First-principles data

We ran r2SCAN on an O atom (bonded to 1 Ga and 2 Zn; to 1 In, 1 Ga and 1 Zn without the defect; 1.90 Å from the defect) at interstitial H (charge -1; as a hydroxyl; nearest metals Ga at 2.4 Å, Zn at 2.6 Å, In at 2.8 Å, Ga at 3.1 Å and Zn at 3.3 Å) in amorphous InGaZnO$_{4}$ (remark: such values missed their lab check; a learned potential made the glass; metals trap two of the electrons, and in HSE06 such forms are almost never as stable as charge +1; includes a lasting rearrangement of the glass) and found that its ¹⁷O quadrupole coupling C_Q (eQV_zz/h) is 3.90 MHz and its EFG asymmetry parameter η is 0.19.